Calculated properties

Within r²SCAN+rVV10, Na4GeSe4·14H2O in C2, no. 5 is found to have an electrons per atom (filled shells, Ge 4s) of 1.2, a band centre from the valence band top (filled shells, Ge 4s) of -8.92 eV, an electrons per atom (filled shells, Ge 4p) of 2.3, a band centre from the valence band top (filled shells, Ge 4p) of -4.68 eV, an electrons per atom (filled shells, O 2p) of 5.0 and a band centre from the valence band top (filled shells, O 2p) of -5.01 eV.
Within r²SCAN+U, Ge2O7V2 in C2/c, no. 15 is found to have a distance to the next valence band of its spin of 0.00 eV.
Within DFT-r2SCAN, Ac2N2Te in C2/c, no. 15 is found to have a field gradient Vzz (Ac) of -15.7 ×10²¹ V/m², a field gradient's asymmetry (Ac) of 0.97, a field gradient Vzz (N) of 5.85 ×10²¹ V/m², a field gradient's asymmetry (N) of 0.17, a quadrupole coupling size (N) of 2.89 MHz and a highest NQR line (N) of 2.29 MHz.
Within DFT-r2SCAN, CuPd8V2 in C2/m, no. 12 is found to have a mean Bader basin volume (V) of 10.0 Å³, a mean Bader basin volume (Pd) of 15.9 Å³ and a mean Bader basin volume (Cu) of 11.7 Å³.
Ag2Ca5Sn in I4/mcm, no. 140 was studied in DFT-r2SCAN, where its mean Bader basin volume (Ca) equals 17.6 Å³, its mean Bader basin volume (Ag) equals 43.8 Å³ and its mean Bader basin volume (Sn) equals 65.1 Å³.
Within r²SCAN+rVV10, Bi2CsEu2K in P4mm, no. 99 is found to have a net magnetic moment of 2.3 μB per atom.
BaCoO5Y2 in Pnma, no. 62 was studied in r²SCAN+U shifted to the HSE06 gap, where its onset of direct absorption at 1 per μm equals 4.09 eV, its theoretical onset above band gap equals 0.43 eV, its onset of direct absorption at 10 per μm equals 5.36 eV, its direct absorption at 589 nm equals 0.00 per μm and its efficiency of an ideal solar cell 0.5 μm thick by direct absorption equals 0.0 %.
Within DFT-r2SCAN, Ru3Ta4V in P4/mmm, no. 123 is found to have a mean interband ε2 from 800 to 2500 nm of 43.